PBEsol run on TaWMo2N4 [P3m1], -1% uniaxial strain along [0001] finished: density of electronic states g(E) within roughly 0.2 eV on either side of the Fermi level = 0.345 states/eV per atom, energy difference ΔE with respect to the unstrained lattice = 2.406 meV atom⁻¹, axial stress under uniaxial loading (tensile positive) = -6.964 GPa
r2SCAN run on Na2PdC2 [P-3m1], at 5 GPa finished: volume change = -10.23 %